DFT results

crystal  symmetry  method  volume [Å³/atom]
tetragonal Pt₆CrMg  #123  DFT (r2SCAN)  15